Nb2NiSi2 (Immm) was studied in hybrid DFT (HSE06), where its bulk modulus equals 220 GPa.
monoclinic In2AlGa3As4Sb2 (Cm, monoclinic) was studied in DFT-PBEsol, where its bulk modulus equals 56 GPa.
LuAlB2O6 (R-3) was studied in DFT-PBEsol, where its bulk modulus equals 183 GPa.
orthorhombic CoPdAgIn (Pmmm, orthorhombic) was studied in MACE-MPA-0 (machine-learned potential), where its bulk modulus equals 116 GPa.